cubic LiLuNiSn [F-43m, cubic] (+1% isotropic strain within the (001) plane) was studied in SevenNet-l3i5 (machine-learned potential), where its cell volume per atom equals 16.9 Å^3/atom. Within PET-OMat-S (machine-learned potential), monoclinic Mg2Zn3CdSe2Te4 [C2, monoclinic] is found to have a v_t (polycrystal) of 1.942 km/s and a Debye characteristic temperature from elastic data of 208.4 K. Li7TaO6 [R3] (-0.75% biaxial strain in the (11-20) plane) was studied in DD-RSH-CAM, where its theoretical lowest direct bandgap equals 8.320 eV. Cu3Au-type NbIr3 (under uniaxial strain of +3% in the [111] direction) was studied in PET-OMAD-S (machine-learned potential) (remark: without LO-TO splitting), where its highest Γ-point phonon frequency equals 175 cm^-1. Within LDA, cubic ZrNi4Sn [F-43m, cubic] is found to have a formation energy from the elements of -0.40 eV per atom. CAl4Cl6O [R3m] was studied in r2SCAN+D3(BJ)-ATM, where its cell volume per atom equals 26.3 Å^3/atom. trigonal Ge5Si [P3m1, trigonal] (under uniaxial strain of +0.8% in the [0001] direction) was studied in GFN1-xTB (tight binding), where its theoretical bandgap equals 0.21 eV. Within PBEsol, tetragonal Ti2TaNi [P4/mmm, tetragonal] (remark: doubtful: it relaxed to a cell whose proportions differ from the given one's by over 8%) is found to have a formation energy from the elements of -0.18 eV per atom. Within SevenNet-l3i5 (machine-learned potential), tetragonal Ti2NbRh3 [P4/mmm, tetragonal] is found to have a bulk modulus B_0 of 210 GPa. Within PBEsol, CuCdGaTe3 [Cm] is found to have a formation energy from the elements of -0.26 eV per atom. Within HSE06, cubic Ba2AuP [Fm-3m, cubic] is found to have a theoretical bandgap of 1.04 eV. cubic Cs2KMoCl6 [Fm-3m, cubic] was studied in r2SCAN, where its formation energy from the elements equals -1.92 eV per atom.